LAK on r2SCAN geometries run on low-density a-InGaZnO4 model with ρ = 5.24 g·cm⁻³, Zn atom (bonded to 4 O and 1 H; to 5 O without the defect; 2.02 Å from the defect) at an O vacancy holding two H (charge +2; as one H on metal and a hydroxyl; the missing O was bonded to 2 In and 2 Zn; nearest metals Zn at 1.9 Å, Zn at 2.0 Å, In at 2.3 Å, In at 2.7 Å and Ga at 3.5 Å) (remark: such values missed their lab check; a learned potential made the glass) finished: ⁶⁷Zn quadrupolar coupling constant C_Q = 40.4 MHz